diamond cubic silicon (space group Fd-3m), Be_{Si}, charge -1, spin 1/2, about Cs symmetry, nucleus: Si with 1 Be at 2.33 Å and 3 Si at 2.35 to 2.36 Å, with the most spin / DD-PBE0 on HSE06 geometries (remark: probably depends on the cell's size) / net spin on the atom (in its Voronoi cell) 0.142 electrons
baddeleyite-type hafnium oxide, W_{Hf}-Sn_{Hf} pair, charge +1, spin 1/2, about C1 symmetry, nucleus: Hf with 7 O at 2.03 to 2.24 Å, 3.29 Å from the atom with the most spin / PBEsol on HSE06 geometries / net spin on the atom (in its Voronoi cell) 0.001 electrons
HfZrO4 (space group Pc), Cr on Hf's site, polar orthorhombic phase, Hf and Zr in alternate (001) planes, charge -2, spin 2, about C1 symmetry, nucleus: Zr with 7 O at 2.05 to 2.24 Å, 3.39 Å from the atom with the most spin / DD-PBE0 on HSE06 geometries / net spin on the atom (in its Voronoi cell) 0.003 electrons
A-type lanthanum oxide, v_{O}-Si_{La} pair, charge +2, spin 1/2, on the O site with 6 La at a mean 2.73 Å, about Cs symmetry, nucleus: La with 7 O at 2.35 to 2.85 Å, 3.81 Å from the atom with the most spin, mean of 2 alike / DD-PBE0 on HSE06 geometries / net spin on the atom (in its Voronoi cell) 0.001 electrons
4H-silicon carbide, Be_{Si}-As_{Si} pair, 4H polytype, charge 0, spin 1/2, on the hexagonal site of Si and the quasi-cubic site of Si, about C1 symmetry, nucleus: C with 4 Si at 1.89 to 1.90 Å, 2.96 Å from the atom with the most spin / r2SCAN on HSE06 geometries / net spin on the atom (in its Voronoi cell) 0.063 electrons
bixbyite yttrium oxide, v_{O}-Al_{Y} pair, charge +1, spin 1/2, on the Y site with 6 O at a mean 2.28 Å, about C1 symmetry, nucleus: Y with 5 O at 2.20 to 2.34 Å, 4.1 Å from the atom with the most spin / DD-PBE0 on HSE06 geometries / net spin on the atom (in its Voronoi cell) 0.217 electrons
germanium-I, Co_{Ge}, at the measured lattice, charge -2, spin 3/2, about Td symmetry, nucleus: Ge with 4 Ge at 2.44 to 2.46 Å, 3.97 Å from the atom with the most spin, mean of 12 alike / r2SCAN on HSE06 geometries / net spin on the atom (in its Voronoi cell) 0.019 electrons
β-silicon nitride, Pd_{Si}, charge -1, spin 3/2, about Cs symmetry, nucleus: Si with 4 N at 1.68 to 1.74 Å, 3.09 Å from the atom with the most spin / DD-PBE0 on HSE06 geometries (remark: the ground state is unsure) / net spin on the atom (in its Voronoi cell) 0.014 electrons